Simulation summary

compound & functional & N-O distance in the transition state (breaking bond) [Å] & magnitude of the transition state's imaginary frequency (rigid slab) [cm-1] & net Bader charge on the adsorbate in the transition state [e] & zero-point correction to the forward barrier [eV] \\
\hline
bond scission of adsorbed N2O that gives N2* and O* on iridium (111) & rev-vdW-DF2 & 1.50 & 456 & -0.70 & -0.03 \\